Computed values

compound, space group, case, functional, remark, result
Ca4Ni4Si3Ge, R3, "+4.5% biaxial strain in the (0001) plane, other dimensions held", DFT-PBEsol, -, "density of states within about 0.4 eV of the Fermi level 0.423 states/eV per atom; energy relative to the unstrained cell 39.30 meV/atom; mean in-plane stress, positive in tension 6.653 GPa"
TaSn3S2Se6, P2/m, -, rev-vdW-DF2, -, density of states within about 0.4 eV of the Fermi level 0.255 states/eV per atom
Hf3Zr2TaN6, P3m1, -, SOGGA11, -, density of states within about 0.4 eV of the Fermi level 0.270 states/eV per atom
Fe5Pt6Pd, Cmmm, spins ferromagnetic, GAM, -, density of states within about 0.4 eV of the Fermi level 0.760 states/eV per atom; spin polarisation near the Fermi level -54.53 %; largest spin moment on one atom 3.215 μB
Ruddlesden–Popper Sr3Ru2O7, I4/mmm, -, vdW-DF, -, density of states within about 0.4 eV of the Fermi level 0.452 states/eV per atom; spin polarisation near the Fermi level -23.20 %; largest spin moment on one atom 1.149 μB
Nb3VO8, Pmmm, -, DFT-PBEsol, -, density of states within about 0.4 eV of the Fermi level 0.502 states/eV per atom; spin polarisation near the Fermi level 38.71 %; largest spin moment on one atom 1.630 μB
TaCoSe5, Cmcm, +2.25% [100] uniaxial strain, HISS, -, density of states within about 0.4 eV of the Fermi level 0.324 states/eV per atom
Sc2Co2Ge3, Cmcm, -, DFT-r2SCAN, -, density of states within about 0.4 eV of the Fermi level 0.642 states/eV per atom
Ti3TaC3, Cmcm, (010)-plane biaxial strain: -0.8%, DFT-HSE06, -, "density of states within about 0.4 eV of the Fermi level 0.270 states/eV per atom; energy relative to the unstrained cell 2.461 meV/atom; mean in-plane stress, positive in tension -4.384 GPa"
Hf3Sn2Se7Te3, P3m1, -, SCAN+rVV10, -, density of states within about 0.4 eV of the Fermi level 0.177 states/eV per atom
Fe7InCN, P4/nmm, -, SCAN+rVV10, -, density of states within about 0.4 eV of the Fermi level 0.676 states/eV per atom; spin polarisation near the Fermi level -59.89 %; largest spin moment on one atom 3.159 μB
Ti3W3Al2C4, P3m1, +1.6% [0001] uniaxial strain, DFT (LDA), -, "density of states within about 0.4 eV of the Fermi level 0.380 states/eV per atom; energy relative to the unstrained cell 3.012 meV/atom; uniaxial stress, positive in tension 5.152 GPa"
CaMnRuGe2, I-4m2, parallel spin alignment, TM, -, density of states within about 0.4 eV of the Fermi level 0.486 states/eV per atom; spin polarisation near the Fermi level -11.35 %; largest spin moment on one atom 2.852 μB
CoCu3Al8, C222, -, DFT-PBEsol, doubtful, density of states within about 0.4 eV of the Fermi level 0.389 states/eV per atom
Hf6NO, P3, -, AM05, -, density of states within about 0.4 eV of the Fermi level 0.555 states/eV per atom
TiNbRh6Ga4, Cmmm, -, r2SCAN+SOC, -, density of states within about 0.4 eV of the Fermi level 0.445 states/eV per atom
VMoB2, Cm, -, DFT-r2SCAN, -, density of states within about 0.4 eV of the Fermi level 0.426 states/eV per atom; energy relative to the Amm2 order 14.55 meV/atom
ordered SrMgZn0.5Hg1.5Si2, Pm, -, DFT-r2SCAN, -, density of states within about 0.4 eV of the Fermi level 0.148 states/eV per atom; energy relative to the Cm order with 39% unlike pairs 0.360 meV/atom
VFe5S8, Pm, at 20 GPa, mBEEF, -, density of states within about 0.4 eV of the Fermi level 0.453 states/eV per atom
ordered CrGe2Se0.5Te2.5, C2/m, -, DFT-r2SCAN, -, density of states within about 0.4 eV of the Fermi level 0.280 states/eV per atom; spin polarisation near the Fermi level 89.84 %; largest spin moment on one atom 3.867 μB
V4CoSe8, C2/m, constrained to the Ti4CoSe8 lattice, DFT-r2SCAN, -, density of states within about 0.4 eV of the Fermi level 0.479 states/eV per atom; spin polarisation near the Fermi level 66.99 %; largest spin moment on one atom 1.695 μB
Ta2NbWSe8, Pmm2, (010)-plane biaxial strain: +1.5%, DFT (LDA), -, density of states within about 0.4 eV of the Fermi level 0.603 states/eV per atom
Ni5Cu7, P3m1, "(0001) in-plane biaxial strain of +2.4%, no out-of-plane cell relaxation", vdW-DF2, -, density of states within about 0.4 eV of the Fermi level 0.970 states/eV per atom; spin polarisation near the Fermi level -30.53 %; largest spin moment on one atom 0.424 μB
ordered ZrNbTa2Si0.5Ge1.5, I4mm, +1.6% axial strain along [001] at fixed cross-section, DFT-r2SCAN, -, "density of states within about 0.4 eV of the Fermi level 0.397 states/eV per atom; energy relative to the unstrained cell 4.790 meV/atom; uniaxial stress, positive in tension 5.434 GPa"